Simulation summary

Ag2AuTlTiS4 (space group P-42m) by PET-OMat-S (machine-learned potential) => B_0 38 GPa
Hg6S5Te (space group No. 156) by PBEsol => B_0 55 GPa
Ga2Ir3Zn (space group No. 123) by PET-OMat-S (machine-learned potential) => B_0 209 GPa
AgBeCuGeTe4 (space group No. 82) by PBEsol => B_0 55 GPa
AsMgPSi (space group No. 24) by PBEsol => B_0 68 GPa
CoLaSn5 (space group No. 123) by HSE06 => B_0 73 GPa
IrCuMg4 (space group P4/mmm) by PET-OMAD-S (machine-learned potential) => B_0 63 GPa
AgH6K2Rh (space group No. 164) by PBEsol => B_0 24 GPa